Computed values

single Ir impurity atom in H-free SiOC glass with 9% C, charge +1, mean over cells / HSE06 on r²SCAN geometries (remark: not checked against measurements; the glass is a bond-switching model) / barrier for 10 Å migration out of its deepest site: 3.90 eV
B2H6 adsorbed on bare monoclinic HfO2(001), coverage 0.95 per nm², intact / ωB97M-V//r²SCAN+rVV10 (remark: not checked against measurements; the surface is metastable, as it has a lower form; at best metastable, as a reacted form is lower in r2SCAN+rVV10; a bond of the surface opens) / ΔE_ads (negative means binding): -0.80 eV
α-cristobalite SiO2(101) with a single-silanol density of 4.9 nm⁻², gain peak (mostly the bend of OH bonded to Hf and Si) in the infrared difference spectrum (after less before, reacting groups only, field normal to the surface, 20 cm-1 line width) of the step O-Hf(C5H5)(OH)2* + H2O → O-Hf(OH)3* + CpH (earlier: HfCp(NMe2)3 binds at O-H and loses NMe2 as HNMe2, then H2O replaces the grafted group's NMe2 with OH, releasing HNMe2 (twice)), 1.6 nm² cell / r²SCAN+rVV10 (remark: such values missed their lab check in r2SCAN+rVV10; the product may have lower forms) / harmonic frequency: 1113 1/cm
fluorinated alpha-phase Al2O3(0001) carrying 5.1 on-top F and 5.1 bridging F per nm², etch step *AlF2 + *O + HF(g) + H2O(g) → *AlF2-F + *O-H + H2O(g) (HF splitting its H-F bond over AlF2 and O, with H2O as the proton's relay), 1.37 nm² cell / RPBE//r²SCAN+rVV10 (remark: not checked against measurements; a barrierless path may exist; a better way to the gas may need less; a higher saddle may lie on the way; no saddle was found; other bonds change too; the product isn't quite the equation's) / activation energy barrier with the start of the path taken as zero: 1.26 eV
amorphous HfSiO4 network, reaction Si-O + H2S → Si-SH + H-O of one molecule with one Si-O bond, at one 1.63 Å bond picked for a low transition state, with the attacked Si bonded to 4 O, and the leaving O to 1 Si and 1 Hf at an angle of 121° to the bond / PBE0-D3(BJ) on r²SCAN+rVV10 geometries (remark: a learned potential made the glass) / calculated band gap E_g at Γ of the pristine host (no molecule present): 6.72 eV / calculated Γ-point band gap of the supercell in the pre-reaction complex: 5.99 eV / calculated Γ-point electronic gap of the cell in the reaction's final state: 6.33 eV
low-density amorphous structure of InGaZnO4 at 5.24 grams per cubic centimetre, hydroxyl's H at interstitial H (charge +1) / HSE06 on r²SCAN geometries (remark: such values missed their lab check, which had only other elements; a learned potential made the glass; some sites aren't minima in HSE06; some sites include a lasting rearrangement of the glass) / average absolute value of C_Q(²H) across 36 sites: 0.266 MHz / minimum magnitude of the ²H quadrupolar coupling constant C_Q over 36 sites: 0.183 MHz / largest ²H NMR quadrupolar coupling magnitude C_Q in a set of 36 sites: 0.305 MHz / 1σ variation over 36 sites in the unsigned ²H NMR quadrupolar coupling C_Q: 0.033 MHz
zinc-blende boron nitride, N antisite on the B site, net spin 0 μB at charge 0 and 1 μB at charge -1 / DD-r²SCAN (remark: a lower electronic state was found; from an extrapolated curve; such values missed their lab check) / relaxation energy in charge state -1, from the equilibrium geometry of charge state 0: 2.60 eV / dimensionless Huang–Rhys coupling constant S for the defect relaxing in charge state -1 from its charge 0 geometry: 32
interstitial hydrogen near the interface between amorphous Al2O3 and monolayer MoS2, 0.4 Å into the monolayer MoS2 from interface 2, bonded to 1 S at charge +1, bonded to 1 S at charge -1 / HISS (remark: one site in one model; the same calculation in HSE06 missed its lab check) / defect effective U parameter centered on charge state 0: 0.35 eV
intermediate 2 for H3O⁺-promoted hydrolysis of the Si–N bond of SiF3–N(SiH3)2, a cluster model of silicon nitride, in water, 4 further explicit waters, etchant at 1 mol/L, associative path; at this point: adduct / B3LYP-D4/C-PCM / r(Si–N_leaving): 1.993 angstrom / Si-O bond length (entering group): 1.651 angstrom / bond angle between the newly attached and departing groups: 88 degrees
Al(CH3)3* → Al(CH3)2* + CH3* over NiAl(110) terminated by Al and Ni, iPr-amd precoverage 1.2 nm⁻², 1.64 nm² cell, iPr-amd: N,N'-diisopropylacetamidinate / RPBE//rev-vdW-DF2 (remark: this method puts whole depositions too far uphill) / energy of reaction with all species adsorbed separately: -0.65 eV
3-atom Bi cluster on Ru(0001) covered by a full monolayer of H in fcc hollow sites, lowest form found, unreacted with the surface / RPBE (remark: the same calculation in r2SCAN+rVV10 missed its lab check) / per-atom atomization energy of the supported cluster, to free atoms and the bare surface: 2.16 eV
(100)-oriented TiN with 8.4 × 10¹⁴ oxygen atoms/cm² added to its bare surface, recoil ejection of TiO4 from the surface, kick along the outward normal to the group TiO4 as a whole with ligands that it shared with its neighbours, which has 1 Ti-N and 4 O-Ti bonds to the surface and whose Ti lies 0.25 Å below the highest atom, 0.71 nm² cell at 0 K / r²SCAN / Ti–N distance (bond to the surface, before recoil): 1.92 angstrom / ⟨d(O-Ti)⟩ to the surface before the kick: 1.77 angstrom / mean internal Ti-O bond length of the group before the kick: 1.94 angstrom / total Bader charge of the group before recoil: -2.05 e / Bader charge on the kicked Ti atom before the kick: 2.17 e / mean Bader charge on the bonded N neighbors before the kick: -1.44 e
GaH2(hmds)(g) → GaH2(g) + hmds(g), hmds: bis(trimethylsilyl)amido / ωB97M-V//ωB97X-D3(BJ) (remark: not checked against measurements) / 0 K bond dissociation energy: 4.10 eV
gas-phase dissociative ionization e⁻ + InCl2(iPr-amd) → InCl2 + iPr-amd⁺ (rearranged) + 2 e⁻, iPr-amd: N,N'-diisopropylacetamidinato / ωB97M-V//ωB97X-D3(BJ) (remark: not checked against measurements) / thermochemical threshold at 0 K: 9.20 eV
TiCl* to Ti* + Cl* step over Al-terminated Al3Ti(110) pre-covered by C at 10.7 per nm², 1.4 nm² cell / harmonic transition-state theory on RPBE//rev-vdW-DF2 (remark: the surface itself rearranges; an adsorbed state may be short-lived; the layer has a lower arrangement that the search missed; may include a further rebuilding of the surface) / 200 °C forward rate constant, log10(k/s⁻¹): 10.2 / 300 °C forward rate constant, log10(k/s⁻¹): 10.6 / 400 °C forward rate constant, log10(k/s⁻¹): 10.8
freestanding (010)-oriented monoclinic Hf0.5Zr0.5O2 (P21/c) thin film with a thickness of 6 cation layers, Hf and Zr in alternate planes, with 2 × (O replaced by 2 F) on each face per 27 Å² cell / r²SCAN+rVV10 (remark: not checked against measurements) / separation of cation layers 1 and 2 (layer 1 at the face with the higher vacuum level): 2.623 angstrom / separation of cation layers 2 and 3 (layer 1 at the face with the higher vacuum level): 2.605 angstrom / separation of cation layers 3 and 4 (layer 1 at the face with the higher vacuum level): 2.604 angstrom / separation of cation layers 4 and 5 (layer 1 at the face with the higher vacuum level): 2.603 angstrom / separation of cation layers 5 and 6 (layer 1 at the face with the higher vacuum level): 2.616 angstrom
wurtzite gallium nitride in #186, Ag dopant on a Ga site, charge 0, spin 1, about Cs symmetry, nucleus: N with 3 Ga at 1.93 to 1.95 Å and 1 Ag at 2.18 Å, with the most spin, mean of 2 alike / r²SCAN on HSE06 geometries / e²Qq/h (¹⁴N): 2.24 MHz / local spin population from Voronoi analysis: 0.433 electrons
amorphous indium gallium oxide with an atomic In:Ga ratio of 1:1, Ga atom (neighbours O at 1.81, 1.82 and 1.87 Å; H at 1.67 Å; nearest metal Ga at 3.01 Å; 1.67 Å from the defect) at interstitial H (charge -1; as H on metal; nearest metals Ga at 1.7 Å, In at 1.8 Å, Ga at 2.7 Å, In at 3.1 Å and Ga at 3.3 Å) / HSE06 on r²SCAN geometries (remark: such values missed their lab check; a learned potential made the glass; usually not the lowest form at this charge; includes a lasting rearrangement of the glass) / quadrupole interaction constant C_Q of the ⁷¹Ga nucleus: 30.7 MHz / η (EFG): 0.79
transition state of the gas-phase protolysis W((CH3)3CN)2(N(CH3)2)2 + N2H4 → W((CH3)3CN)2(N(CH3)2)(NH2NH) + HN(CH3)2, singlet path / ωB97X-D3(BJ) / H-N distance (forming bond): 1.30 angstrom / forming-bond H-N Mayer BO: 0.44
antipolar Pbca HfO2 co-doped with 12.5% Al and 6.25% Si on the cation sublattice and charge-compensated by 3.12% vacancies on the O sublattice, stress-free, one quasi-random Hf26Al4Si2O62 cell / r²SCAN+rVV10 / unit-cell volume per cation site: 31.84 Å³
Nb on Se's site in free-standing monolayer 2H-MoSe2 / HSE06 (remark: not checked against measurements) / E_f^0 (bcc Nb and solid Se references): 3.91 eV
the product complex of the gas-phase protolysis Sc(Me-amd)Cp2 + HCl → Sc(Me-amd)CpCl + CpH, singlet; Me-amd: N,N'-dimethylacetamidinate / ωB97X-D3(BJ) / Sc-C internuclear distance for the bond broken in going from reactants to products: 3.00 angstrom / Mayer bond order for the scandium–carbon bond that undergoes cleavage in the reaction: 0.22 / H-Cl internuclear distance for the bond broken in going from reactants to products: 2.86 angstrom / Mayer bond order for the hydrogen–chlorine bond that undergoes cleavage in the reaction: 0.00 / separation of the scandium and chlorine atoms between which the reaction forms a bond: 2.37 angstrom / scandium-chlorine bond order from Mayer analysis for the bond that the reaction forms: 0.95
a shorted capacitor of polar (Pca21) Hf0.5Zr0.5O2 (111) between Ru(0001) electrodes, 6 cation planes thick, ordered alloy, hcp Ru strained to fit the film, abrupt single-domain model, polarization counted from cubic fluorite, with V in place of all the outermost cations and 1/2 O added for each outermost cation at its top interface, polarized away from the top interface / r²SCAN+rVV10 (remark: not checked against measurements) / fraction of the bulk out-of-plane polarization retained at the center of the film: 96 %
Cu(CH3C(O)CHC(CH2)O)(acac) adsorbed on Al/Cu-terminated θ-CuAl2(101), acac: acetylacetonate / rev-vdW-DF2 (remark: some starts fell apart, so it may be short-lived) / sum of net atomic Bader charges over the adsorbate: -2.76 e / work-function difference between the surface with and without the adsorbate, one adsorbate per 1.88 nm²: -1.04 eV / highest adsorbate normal-mode frequency (harmonic approximation): 3119 1/cm